Computed values

* reduced-density amorphous InGaZnO₄ (ρ = 5.53 g cm⁻³), O atom (neighbours Ga at 1.88 Å (which has 4 O), In at 2.01 Å (4 O), Zn at 2.05 Å (4 O)), defect-free, quenched sample 7, 1 eV broadening, energy scale calibrated to ZnO's measured peak: LAK with a full core hole on r²SCAN geometries (remark: such values missed their lab check; a learned potential made the glass) onset of the O K-edge absorption (where the cross-section reaches 0.25 Mb) 530.42 eV, centroid of the O K-edge absorption (over 528 to 548 eV) 538.20 eV, peak energy of the O K-edge absorption (1st of 5 peaks) 530.8 eV, peak energy of the O K-edge absorption (2nd of 5 peaks) 534.4 eV, peak energy of the O K-edge absorption (3rd of 5 peaks) 537.2 eV, peak energy of the O K-edge absorption (4th of 5 peaks) 541.0 eV
* amorphous In-Ga-Zn oxide (In:Ga:Zn = 3:2:1), O atom (neighbours Ga at 1.80 Å (which has 5 O), Zn at 2.03 Å (5 O), In at 2.11 Å (6 O)), defect-free, quenched sample 2, 1 eV broadening, energy scale calibrated to ZnO's measured peak: LAK with a full core hole on r²SCAN geometries (remark: such values missed their lab check; a learned potential made the glass) onset of the O K-edge absorption (where the cross-section reaches 0.25 Mb) 531.85 eV, centroid of the O K-edge absorption (over 528 to 548 eV) 538.68 eV, peak energy of the O K-edge absorption (1st of 3 peaks) 534.2 eV, peak energy of the O K-edge absorption (2nd of 3 peaks) 540.5 eV, peak energy of the O K-edge absorption (3rd of 3 peaks) 543.3 eV